MACE-MPA-0 (machine-learned potential) run on Ir2CuZn (space group P4mm) (remark: without LO-TO splitting) finished: maximum zone-center phonon frequency (no LO-TO splitting) = 199 1/cm
MACE-MPA-0 (machine-learned potential) run on intermetallic CrPt2Pd (space group P4/mmm) finished: isotropic shear modulus μ (Hill approximation) = 95.64 GPa, Hill Young's modulus EH = 250.1 GPa, C11 = 312.8 GPa, C12 = 176.8 GPa, C13 = 167.9 GPa, C33 = 299.5 GPa
SOGGA run on intermetallic Ag9Li (space group P4/mmm) (remark: doubtful) finished: D(E) averaged from about 0.2 eV below to about 0.2 eV above EF = 0.249 states/eV per atom
rVV10 run on Ti3S4Te2 (space group P-3m1) finished: atomic volume = 22.3 A^3/atom
hybrid DFT (HSE06) run on NaGaH4 (space group F-43m) (remark: without LO-TO splitting) finished: maximum zone-center phonon frequency (no LO-TO splitting) = 1902 1/cm
DFT (r2SCAN) run on VPt (space group P4/mmm), +1% uniaxial strain along [001] (remark: without LO-TO splitting) finished: maximum zone-center phonon frequency (no LO-TO splitting) = 223 1/cm
hybrid DFT (HSE06) run on HfBa2OS3 (space group Immm) finished: lowest optical phonon frequency at Γ (imaginary shown as negative) = 11.29 1/cm
PBEsol on HSE06 bands + SOC run on CdZnSSe (space group Pmm2) finished: isotropic average of the electron mobility at T = 300 K = 517.4 cm²/Vs, isotropically averaged hole mobility (T = 300 K) = 61.95 cm²/Vs
DFT (r2SCAN) run on B2 FeCo (space group Pm-3m), -1.2% biaxial strain in the (110) plane finished: lowest optical phonon frequency at Γ (imaginary shown as negative) = 278.2 1/cm
r²SCAN+D4 run on potassium copper chloride KCuCl2 (space group I-42d), +0.75% biaxial strain in the (001) plane finished: total energy per atom referenced to zero strain = 0.504 meV atom⁻¹, mean in-plane normal stress in the tension-positive convention = 0.455 GPa
DFT (PBEsol) run on Mg4ClF7 (space group Pm) finished: lowest optical phonon frequency at Γ (imaginary shown as negative) = 23.26 1/cm, mean electronic dielectric constant ε∞ = 2.011, directionally averaged long-wavelength refractive index = 1.418
hybrid DFT (HSE06) run on intermetallic NiPt5Fe2 (space group I4/mmm), -3.6% biaxial strain in the (001) plane finished: calculated energy gap = 0.00 eV
PET-OMAD-S (machine-learned potential) run on ZnHgSSe (space group R3m), -0.5% biaxial strain in the (0001) plane finished: lowest optical phonon frequency at Γ (imaginary shown as negative) = 21.07 1/cm
DFT (PBEsol) run on CsPSSe2 (space group Immm) finished: calculated energy gap = 1.14 eV
RPA@r²SCAN run on intermetallic HfWCu (space group P4/nmm) (remark: doubtful: it includes the strain energy of another functional's geometry) finished: ΔEf = -0.09 eV per atom
DFT (PBEsol) run on lithium calcium iodide Li2CaI4 (space group C2/m) (remark: without LO-TO splitting) finished: maximum zone-center phonon frequency (no LO-TO splitting) = 318 1/cm
DFT (PBEsol) run on V3TaCN3 (space group P4mm), on the lattice of TaNb3CN3 finished: calculated energy gap = 0.00 eV
DFT (r2SCAN) run on magnesium aluminum gallium oxide Mg2AlGa3O8 (space group R-3m), +1.5% shear strain between [11-20] and [1-100] finished: total energy per atom referenced to zero strain = 0.728 meV atom⁻¹, shear component of the stress tensor = 1.535 GPa
CAM-B3LYP+SOC run on Na2GeTeO6 (space group R-3), on the lattice of Na2TiTeO6 finished: lowest optical phonon frequency at Γ (imaginary shown as negative) = 84.41 1/cm
SOGGA run on Mo2ZrCN2 (space group Imm2) finished: D(E) averaged from about 0.2 eV below to about 0.2 eV above EF = 0.397 states/eV per atom
DFT (PBEsol) run on copper indium gallium sulfide Cu2InGaS4 (space group I-4) finished: calculated energy gap = 0.43 eV
DFT (PBEsol) run on intermetallic TiNbAl2 (space group Fm-3m), on the lattice of TiNbRu2 finished: mean carrier speed at the Fermi energy = 3.649 10⁵ m/s
DFT (PBEsol) run on ordered EuS0.25Te0.75 (space group C2/m) finished: mass per unit volume = 7.047 g/cm³, mean NN distance = 3.033 Å, lattice constant a = 14.61 Å, lattice parameter b = 4.386 Å, cell length c = 7.647 Å, interaxial angle β in the conventional cell = 100.3 °
MACE-MPA-0 (machine-learned potential) run on AgZnAsO4 (space group I-4) finished: C44 = 25.23 GPa, νH = 0.324, polycrystalline longitudinal sound velocity = 4.049 km s⁻¹, vt (polycrystal) = 2.064 km s⁻¹, Debye temperature from elastic constants = 275.2 K